Calculated properties

- melt-quenched amorphous InGaZnO$_4$ (quench rate 270 K/ps), O atom (bonded to 1 In, 1 Ga and 1 Zn at 1.86 to 2.04 Å), defect-free, quenched sample 5: HSE06 on r2SCAN geometries (remark: such values missed their lab check; a learned potential made the glass) oxygen-17 quadrupolar coupling C_Q 4.73 MHz